DFT results

We ran MS2 on a substitutional Cd impurity at the Mg site (next to 12 Mg) in magnesium antimonide (Mg7Sb) (Fm-3m, no. 225) (1 in 28) (remark: doubtful: it includes the strain energy of another functional's geometry) and found that its substitutional energy is -0.35 eV. We ran MS0 on In substituting for Ga in CaZn3Ga (I4mm) (1 in 5) and found that its average DOS within approximately ±0.4 eV of the Fermi level is 0.383 states/eV per atom. When a substitutional Ni impurity at the Pt site (7-fold site) in intermetallic Nb4Pt5Sn5 (P1, no. 1) (1 in 10) is calculated with PET-OMat-S+D3(BJ) (machine-learned potential), the substitutional energy is 0.62 eV. When a neutral Mo monovacancy (site 1 of 3) in intermetallic TiMo5IrAg (Pmm2, no. 25) (32-atom cell, from the pure elements) is calculated with r2SCAN+SOC (remark: doubtful: it includes the strain energy of another functional's geometry), the energy of formation is 1.98 eV. When a substitutional I impurity at the S site (site 1 of 3) in TaMoS3Se (Cm, no. 8) (1 in 18) is calculated with r2SCAN+D3(BJ), the a is 12.69 Å, the lattice parameter b is 3.299 Å, the unit-cell parameter c is 5.722 Å, the mean dopant-site bond length (CN = 3) is 2.761 Å and the volume change per atom is 2.893 %. When chalcopyrite (CuFeS2) is calculated with WC (remark: not the ground state; doubtful: it includes the strain energy of another functional's geometry), the heat of formation is -0.32 eV per atom. In the lab, CuFeS2 (I-42d) shows a formation enthalpy of -194.9 kJ/mol (chalcopyrite, 298.15 K). We ran DFT-PBEsol on LaTl5Te4 (C2/m) and found that its heat of formation is -0.52 eV per atom. We ran DFT-HSE06 on intermetallic Nb24Al27Co (R-3m, no. 166) and found that its average DOS within approximately ±0.4 eV of the Fermi level is 0.445 states/eV per atom. When a substitutional O impurity at the N site (site 2 of 2) in Ga7N2P2As3 (P1, no. 1) (1 in 4) is calculated with DFT-HSE06 (remark: doubtful: it includes the strain energy of another functional's geometry), the substitutional energy is -1.66 eV. We ran DFT-PBEsol on Al5As3Sb2 (Imm2, no. 44) (remark: doubtful) and found that its one-third of the trace of the high-frequency dielectric tensor is 10.84 and its n_avg (long-wavelength limit, mean over directions) is 3.293. When the Cu2InGaSe2Te2(100) surface (C2, no. 5) (5.9 Å film) is calculated with PBEsol+D3 (remark: doubtful: it includes the strain energy of another functional's geometry), the E_surf is 0.72 J/m2. When a neutral Y monovacancy in intermetallic Ca3Y (P4/nmm, no. 129) (32-atom cell) is calculated with DFT-PBEsol, the average DOS within approximately ±0.4 eV of the Fermi level is 1.351 states/eV per atom. When a neutral Zn monovacancy in LaZnPS (R-3m, no. 166) (32-atom cell) is calculated with LC-ωPBE, the theoretical HOMO-LUMO gap is 3.678 eV. We ran DFT-HSE06 on the Bi2SbTe(10-10) surface (R-3m, no. 166) (8.0 Å film) and found that its theoretical band-gap energy is 0.00 eV. We ran r2SCAN+SOC on YScAgCu (P4mm) and found that its average DOS within approximately ±0.2 eV of the Fermi level is 0.638 states/eV per atom and its mean carrier speed at the Fermi energy is 4.231 10⁵ m/s. We ran DFT-HSE06 on the (100) surface of SrMnSb2 (P4/nmm) (4.4 Å film) (remark: not the ground state; doubtful: it includes the strain energy of another functional's geometry) and found that its E_surf is 0.53 J/m2. When c-Zr3N4 (I-43d, no. 220) is calculated with LDA (VWN), the theoretical widest DOS gap near the Fermi level E_F is 0.614 eV and the theoretical HOMO-LUMO gap is 0.614 eV. When it is measured, the band gap is 1.6 eV (cubic Th3P4 type, direct; spectroscopy combined with theory, soft X-ray spectroscopy). When intermetallic La4Pd4ZnSn3 (Pm, no. 6) is calculated with PET-MAD-S 1.6 (machine-learned potential), the heat of formation is -0.91 eV per atom. When a neutral Cu monovacancy (site 2 of 2) in H2Cu3O2F4 (P21/c, no. 14) (44-atom cell, from the pure elements) is calculated with SevenNet-l3i5 (machine-learned potential) (remark: not the ground state), the energy of formation is 2.26 eV. We ran DFT-PBEsol on a substitutional Sb impurity at the S site in barium chromium sulfide (Ba3Cr2S6) (R-3c, no. 167) (1 in 24) (remark: not the ground state) and found that its cell spin magnetic moment is 23 μB and its maximum local spin moment is 2.788 μB. We ran DFT-HSE06 on a neutral O interstitial in Zr3TaN2 (Cmcm) (24-atom cell) and found that its average DOS within approximately ±0.4 eV of the Fermi level is 0.342 states/eV per atom. We ran DFT-PBEsol on the (001) surface of Nb10Mo (C2/m) (12.3 Å film) and found that its WF is 3.86 eV. When a neutral As vacancy (site 2 of 2) in Y4As3Te (P63/mmc) (48-atom cell, from the pure elements) is calculated with r2SCAN+SOC, the energy of formation is 4.47 eV. We ran DFT-r2SCAN on the intermetallic Zr4ZnIn(110) surface (C2/m, no. 12) (14.5 Å film) and found that its WF is 3.73 eV.